Calculated properties

According to r²SCAN, trigonal ordered Sn0.125Ge0.625Si0.25 [P3m1] has a lattice constant a of 4.037 Å, a lattice constant c of 13.30 Å, a density of 4.759 g/cm³ and a mean distance to the nearest neighbour of 2.444 Å.
At the r2SCAN+rVV10 level, orthorhombic Hf3RuN4 [Cmmm] shows a density of states within about 0.2 eV of the Fermi level of 0.417 states/eV per atom.